Calculated properties

r²SCAN gives an O interstitial in α-quartz silicon(IV) oxide (space group P3<sub>2</sub>21) (q = -2) (remark: such values missed their lab check) a defect-induced change in the 1s binding energy of one oxygen atom 3.0 Å from the center of the defect (initial-state model, relative to the perfect crystal) of -2.45 eV, an initial-state O 1s core-level binding energy shift relative to pristine bulk for an atom 3.1 Å from the defect center (3rd highest value among 3 inequivalent site types at that distance) of -2.63 eV, an O 1s BE shift vs. defect-free bulk in the initial-state approximation (single atom 3.1 Å from the defect centre, 2nd highest in value of 3 environments at this distance) of -1.67 eV, an initial-state O 1s BE shift vs. pristine bulk (one atom at 3.1 Å from the defect center, highest-valued of 3 distinct environments there) of -1.47 eV, a defect-induced change in the 1s binding energy of one oxygen atom 3.4 Å from the center of the defect (initial-state model, relative to the perfect crystal) of -1.47 eV and a defect-induced change in the 1s binding energy of one oxygen atom 3.5 Å from the center of the defect (initial-state model, relative to the perfect crystal) of -2.91 eV.